Calculated properties

Within r²SCAN-D4//ωB97X-D3(BJ), the gas-phase dissociation P(iPr)3 → P(iPr)2 + iPr (remark: not checked against measurements) is found to have a bond dissociation energy at 0 K of 2.40 eV.
Within r2SCAN, an O atom (bonded to 2 In; 3.64 Å from the defect) at an O vacancy with one H 2.5 Å away (charge -1; as H on metal; the missing O was bonded to 3 In; the metals nearest to the vacant site are In at 1.6 Å, In at 1.9 Å, In at 2.2 Å, Ga at 3.2 Å and In at 3.5 Å) in In-Ga-O in the amorphous phase (In:Ga at. ratio 1:1) (remark: such values missed their lab check; a learned potential made the glass; metals trap two of the electrons, and in HSE06 such forms are almost never as stable as charge +1) is found to have a quadrupole coupling C_Q of ¹⁷O of 5.50 MHz and a field-gradient asymmetry η of 0.75.
A C atom (in C2H5; bonded to 2 H and C, and to Ti of the surface; one of 2 alike) of the adsorbed product of the step ZnEt* → Zn* + Et* (earlier: ZnEt2 dissociates at its bond to Et) on clean TiN(100) (0.86 nm⁻² coverage) was studied in PBEsol ΔSCF on r²SCAN+rVV10 geometries (remark: not checked against measurements; the product may have lower forms), where its core-level C 1s binding-energy shift (relative to C bonded to 3 H and C in gaseous ZnEt2, after adding the adsorbate-free surface's work function) equals -4.19 eV.
Within r²SCAN+rVV10, a Hf atom (bonded to O and 11 C, and to O of the surface) of intact adsorbed Hf(MeCp)2Me(OMe) on Ru(0001)-p(2×2)-O (θ = 1/4, hcp sites) (0.57 nm⁻² coverage) (remark: at best metastable, as a reacted form is lower) is found to have a bond length Hf-O of 2.24 Å, a shortest bond length Hf-C of 2.38 Å, a longest bond length Hf-C of 2.58 Å, a bond length Hf-O (to the surface) of 2.20 Å and a height above the adsorbate-free surface's top heavy atom of 2.3 Å.
Within HSE06 band edges on the r²SCAN+rVV10 line-up, a ferroelectric Pca2_1 Hf$_{0.5}$Zr$_{0.5}$O$_{2}$(001) film sandwiched between O-terminated RuO$_{2}$(100) electrodes under short-circuit conditions (8 cation planes thick, ordered alloy, rutile RuO2 strained to fit the film, abrupt single-domain model, polarization counted from cubic fluorite, with 1/2 N added for each outermost cation at its top interface, polarized away from the top interface) (remark: this method missed its lab check; sensitive to spin) is found to have an electron barrier (interface that the polarization points away from) of 3.82 eV, an electron barrier (interface that the polarization points toward) of 2.49 eV, a hole barrier (interface that the polarization points away from) of 1.92 eV and a hole barrier (interface that the polarization points toward) of 3.26 eV.
Within harmonic transition-state theory on optB88-vdW//rev-vdW-DF2, adsorbed Zr(CH$_{3}$)$_{2}$ reacting with adsorbed H to give adsorbed Zr(CH$_{3}$) plus adsorbed CH$_{4}$ on the ZrSi$_{2}$(021) surface (axes c < a < b) terminated by Si (remark: the same calculation in rev-vdW-DF2 missed its lab check on barriers; the saddle is only one stage's, and another may be higher; DFT didn't follow the whole path) is found to have a log10 of the forward rate constant in s⁻¹ (200 °C, per site at unit coverages) of 1.7, a log10 of the forward rate constant in s⁻¹ (300 °C, per site at unit coverages) of 3.8, a log10 of the forward rate constant in s⁻¹ (400 °C, per site at unit coverages) of 5.3 and a log10 of the backward rate constant in s⁻¹ (300 °C, per site at unit coverages) of 1.8.
An O atom (bonded to 1 In, 1 Ga and 1 Zn; 2.56 Å from the defect) at an O vacancy holding one H (charge -1; as H on metal; the missing O was bonded to 2 Ga and 1 Zn; nearest metals Ga at 1.4 Å, Zn at 1.9 Å, Ga at 2.3 Å, Ga at 3.0 Å and Zn at 3.4 Å) in InGaZnO$_{4}$ (amorphous) was studied in r2SCAN (remark: such values missed their lab check; a learned potential made the glass; it may ionize in a larger cell; metals trap two of the electrons, and in HSE06 such forms are almost never as stable as charge +1), where its quadrupole coupling C_Q of ¹⁷O equals 5.15 MHz and its field-gradient asymmetry η equals 0.59.
O_i near the interfaces of HfO$_{2}$ with a SiO$_{2}$ interlayer on Si(110) (interface 1: SiO$_{2}$/top Si(110) face, depth into amorphous SiO$_{2}$: 1.1 Å, bonded neighbors: 2 Si (charge 0), 2 Si (charge -2)) was studied in TASK (remark: one site in one model; its rebonding leaves an atom further out short of a bond; the defect moves or rebonds away from this site; the same calculation in HSE06 missed its lab check), where its effective correlation energy U (charge -1) equals -4.56 eV.
The reaction O-H* + NbF5 → O-NbF4* + HF (first ligand exchange) on hydroxylated α-Al2O3(0001), with 15.3 bridging OH per nm² (1.37 nm² cell) was studied in r²SCAN+rVV10 (remark: charges from the smooth valence density), where its Bader charge of the reacting H atom at the transition state equals 0.69 e, its Bader charge of the reacting Nb atom at the transition state equals 3.05 e and its Bader charge of the reacting F atom at the transition state equals -0.76 e.
F substituting for O paired with Ga substituting for Mg (FO–GaMg) in periclase (magnesium oxide) (+1 charge state, total spin 1/2, approximate point group C_4v) was studied in DD-PBE0 on HSE06 geometries (remark: this charge is never the stable one), where its net spin on all the F atoms equals 0.10 electrons, its net spin on all the Ga atoms equals 0.42 electrons, its net spin on all the Mg atoms equals 0.07 electrons and its net spin on all the O atoms equals 0.41 electrons.
an extra Ni atom in borophosphosilicate glass with three B and two P to 14 Si (charge 0, mean over cells' lowest sites) was studied in r2SCAN (remark: the glass is a bond-switching model), where its Bader charge of Ni equals 0.80 e and its net spin moment equals 1 μB.
An unsupported (100) film with a thickness of 0.66 nm, made of tantalum nitride (TaN) [Fm$\bar{3}$m] (thickness of 3 atomic planes) was studied in RPBE on rescaled r²SCAN geometries, where its density of states at the Fermi level equals 0.931 states/(eV atom).
Within r2SCAN, a C dangling bond (backed by three C) with added H near the interface of SiO2 on diamond(111) (0.9 Å into the diamond from interface 2) (remark: one site in one model; a lower structure may be missing; not checked against measurements) is found to have a binding energy (positive if bound) relative to a free H atom (charge 0 before and after) of 4.45 eV, a binding energy (positive if bound) relative to a free H atom (Fermi level at the VBM of diamond) of 4.45 eV, a binding energy (positive if bound) relative to a free H atom (Fermi level at mid-gap of diamond) of 4.45 eV and a binding energy (positive if bound) relative to a free H atom (Fermi level at the CBM of diamond) of 2.76 eV.
As substituting for N paired with Li substituting for Ga (AsN–LiGa) in wurtzite gallium nitride (charge +1, spin 1/2, about C1 symmetry, nucleus: N with 1 Li at 1.89 Å and 3 Ga at 1.90 to 1.93 Å, 2.75 Å from the atom with the most spin) was studied in r²SCAN on HSE06 geometries (remark: a lower, rearranged state exists), where its quadrupole coupling eQVzz/h of ¹⁴N equals -1.14 MHz and its net spin on the atom (in its Voronoi cell) equals 0.163 electrons.
cobalt aluminide (CoAl) [Pm$\bar{3}$m] (under [111] uniaxial compressive stress) was studied in r2SCAN (remark: past the first instability in r2SCAN), where its transverse strain (perpendicular to the load and to [1-10], at 18% compressive strain) equals 3.4 %, its transverse strain (perpendicular to the load and to [1-10], at 20% compressive strain) equals 3.9 %, its transverse strain (perpendicular to the load and to [1-10], at 22% compressive strain) equals 4.4 %, its transverse strain (perpendicular to the load and to [1-10], at 24% compressive strain) equals 5.0 %, its transverse strain (perpendicular to the load and to [1-10], at 26% compressive strain) equals 5.8 % and its transverse strain (perpendicular to the load and to [1-10], at 28% compressive strain) equals 6.5 %.
Within PBEsol ΔSCF on r²SCAN+rVV10 geometries, a Hf atom (bonded to 4 Cl, and to 2 O of the surface) of intact adsorbed HfCl4 on hydroxylated monoclinic HfO2(-111), with 2.3 terminal OH, 2.3 bridging OH and 2.3 H2O per nm² (coverage 0.76 per nm²) (remark: its lab check passed, but had no case like this; a bond of the surface opens; less sure for a transition metal in a compound) is found to have a core-level Hf 4f7/2 binding-energy shift (relative to the substrate's own line) of 1.02 eV.
A Si atom (bonded to 4 O at 1.61 to 1.63 Å; 2.9 Å from the defect's centre; 5.3 Å into the amorphous SiO2 from the interface at the N face (000-1) of GaN) at an O vacancy (charge +2; 2.7 Å into the amorphous SiO2 from the interface at the N face (000-1) of GaN) in a stack of SiO2 on the polar faces of GaN was studied in PBEsol ΔSCF on HSE06 geometries (remark: atoms' shifts narrowly missed their lab check; one small model of the interface; the frozen core made Si's shifts 12% too large in test molecules), where its core-level Si 2p binding-energy shift (relative to the mean line inside the amorphous SiO2 without the defect) equals 0.58 eV, its initial-state part of the Si 2p shift (relative to the mean line inside the amorphous SiO2 without the defect) equals 0.62 eV and its final-state (screening) part of the Si 2p shift (relative to the mean line inside the amorphous SiO2 without the defect) equals -0.04 eV.
Sb substituting for Zn (SbZn) in ordered Mg$_{0.125}$Zn$_{0.875}$Se [F$\bar{4}$3m] (ordered compound, not a random alloy, Wyckoff site 4b, 4 × Se at d$_{avg}$ = 2.47 Å) was studied in G₀W₀@r²SCAN + r²SCAN relaxation energies (remark: the host's gap may be too narrow; not converged with the cell's size; not checked against measurements), where its transition level above valence band (+2/+1) equals 0.52 eV and its transition level above valence band (+1/0) equals 2.22 eV.
Within G0W0@ωB97X-D3(BJ)//ωB97X-D3(BJ), gaseous Sc(allyl)3 (name: tris(allyl)scandium) (remark: not checked against measurements) is found to have a binding energy of occupied level 1 (counted from the highest, with levels of like energy grouped) of 7.7 eV, a binding energy of occupied level 2 (counted from the highest, with levels of like energy grouped) of 7.8 eV, a binding energy of occupied level 3 (counted from the highest, with levels of like energy grouped) of 8.0 eV, a binding energy of occupied level 4 (counted from the highest, with levels of like energy grouped) of 11.0 eV, a binding energy of occupied level 5 (counted from the highest, with levels of like energy grouped) of 12.2 eV and a binding energy of occupied level 6 (counted from the highest, with levels of like energy grouped) of 12.8 eV.
IrAl (CsCl prototype), Σ3 (112)[1$\bar{1}$0] symmetric tilt grain boundary, Mo on Ir site (Γ = 1/0.88 atoms/nm²) was studied in PBEsol (remark: not checked against measurements), where its segregation energy from a substitutional site in bulk IrAl (negative if bound) (most stable site) equals 0.13 eV.
Within r2SCAN, a Ga atom (bonded to 4 O at 1.81 to 1.85 Å) in In-Ga-Zn oxide (amorphous, 1:4:1 metal atomic ratio) (pristine, quenched model 6) (remark: such values missed their lab check; a learned potential made the glass) is found to have a quadrupole coupling C_Q of ⁷¹Ga of 20.5 MHz and a field-gradient asymmetry η of 0.48.
Within optB88-vdW//rev-vdW-DF2, Rh(EtCp)(CO)2 adsorbed on Rh(111) precovered with 7.6 O per nm² (lateral cell area: 1.57 nm²) (remark: the same calculation in rev-vdW-DF2 missed its lab check on clean surfaces; the layer rearranges into a higher form than its reference, and a lower one may exist; the layer has a lower arrangement that the search missed; the search may have missed a lower arrangement of the layer) is found to have an adsorption energy (negative if bound) of -2.52 eV.
Within LAK, tetragonal tungsten monoboride (remark: not checked against measurements) is found to have a product ρλ of resistivity and mean free path (constant mean free path, along a) of 9.13 ×10⁻¹⁶ Ω m², a product ρλ of resistivity and mean free path (constant mean free path, along c) of 14.6 ×10⁻¹⁶ Ω m² and a product ρλ of resistivity and mean free path (constant mean free path, averaged over directions) of 10.4 ×10⁻¹⁶ Ω m².
Within ωB97M(2) with measured sublimation enthalpies and rev-vdW-DF2's formation energy of the solid, the reaction of gaseous Ti(C$_{6}$H$_{6}$)$_{2}$ with 2 SiH$_{3}$CH$_{3}$(g) to give solid TiSi$_{2}$, 2 C$_{6}$H$_{6}$(g), 2 H$_{2}$(g) and 2 CH$_{4}$(g) (remark: the same calculation in ωB97M-V missed its lab check) is found to have a reaction enthalpy at 298 K of -2.47 eV.
Solute Si atoms in niobium carbide (NbC) [Fm$\bar{3}$m] (chemical potentials bounded by the elemental phases or spontaneous vacancy formation, competing compounds not considered) was studied in optB86b-vdW on r²SCAN geometries (remark: the same calculation in r2SCAN missed its lab check; this route is in doubt), where its equilibrium activation energy of diffusion by Nb vacancies, from its most stable site (Nb-rich) equals 7.44 eV, its equilibrium activation energy of diffusion by C vacancies, from its most stable site (Nb-rich) equals 3.41 eV, its equilibrium activation energy of diffusion by Nb vacancies, from its most stable site (C-rich) equals 7.31 eV and its equilibrium activation energy of diffusion by C vacancies, from its most stable site (C-rich) equals 3.79 eV.
B on N's site next to B on N's site in h-BN [P63/mmc] (at the measured lattice, charge -1, spin 1/2, about Cs symmetry, nucleus: N with 3 B at 1.44 to 1.45 Å, 3.61 Å from the atom with the most spin, mean of 2 alike) was studied in HSE06, where its principal ¹⁴N hyperfine value (smallest in size) equals 0.92 MHz, its principal ¹⁴N hyperfine value (middle in size) equals 0.95 MHz, its principal ¹⁴N hyperfine value (largest in size) equals 2.25 MHz and its core-polarization part of the isotropic ¹⁴N hyperfine coupling equals -0.35 MHz.
An H atom (of a hydroxyl; nearest O at 0.974 and 1.95 Å; its O has Zn at 1.91 Å (which has 4 O), Ga at 2.03 Å (5 O)) at interstitial H (charge +1; as a hydroxyl; nearest metals Zn at 2.4 Å, Zn at 2.5 Å, Ga at 2.6 Å, Zn at 2.7 Å and Ga at 3.0 Å) in amorphous Ga-Zn oxide (Ga:Zn = 2:1) was studied in LAK on r²SCAN geometries (remark: such values missed their lab check, which had only other elements; a learned potential made the glass; includes a lasting rearrangement of the glass), where its quadrupole coupling C_Q of ²H equals 0.262 MHz and its field-gradient asymmetry η equals 0.06.
Within r²SCAN-D4//ωB97X-D3(BJ), the gas-phase ligand exchange WCl5 + Al(C2H5)3 → W(C2H5)Cl4 + Al(C2H5)2Cl (remark: not checked against measurements; strong spin-orbit coupling is left out) is found to have a reaction enthalpy at 298 K of -94.3 kJ/mol.
Within HSE06 on r²SCAN geometries, an O atom (bonded to 1 In, 1 Ga and 1 Zn; 2.88 Å from the defect) at an O vacancy holding two H (charge +2; as one H on metal and a hydroxyl; the missing O was bonded to 1 In and 2 Ga; nearest metals Ga at 1.9 Å, In at 2.1 Å, Ga at 2.5 Å, In at 3.1 Å and Ga at 3.5 Å) in In-Ga-Zn oxide (amorphous, 2:3:1 metal atomic ratio) (remark: such values missed their lab check; a learned potential made the glass) is found to have a quadrupole coupling C_Q of ¹⁷O of 4.57 MHz.
gaseous TaCl(NMe2) (name: chloro(dimethylamido)tantalum) was studied in binary-encounter-Bethe (BEB) theory on Hartree-Fock orbitals with an ωB97M-V threshold (remark: not checked against measurements; a ground state's spin is unsure; spin-contaminated), where its total electron-impact ionization cross section at 8 eV equals 0.278 Å².
An O atom (bonded to 2 In and 1 Zn; to 3 In and 1 Zn without the defect; 3.29 Å from the defect) at an O vacancy (charge 0; the missing O was bonded to 4 In; nearest metals In at 2.0 Å, In at 2.1 Å, In at 2.2 Å, In at 2.6 Å and Ga at 3.5 Å) in In-Ga-Zn oxide (amorphous, 3:1:2 metal atomic ratio) was studied in r2SCAN (remark: such values missed their lab check; a learned potential made the glass; includes a lasting rearrangement of the glass; the sign means little, as η is near 1), where its quadrupole coupling C_Q of ¹⁷O equals -1.30 MHz and its field-gradient asymmetry η equals 0.92.
A C atom (in C2H5; bonded to 2 H and C, and to In of the surface) of the adsorbed product of the step ZnEt2 → ZnEt* + Et* on clean InP(110) (0.68 nm⁻² coverage) was studied in PBEsol ΔSCF on r²SCAN+rVV10 geometries (remark: not checked against measurements; the product may have lower forms), where its core-level C 1s binding-energy shift (relative to C bonded to 3 H and C in gaseous ZnEt2) equals -2.18 eV.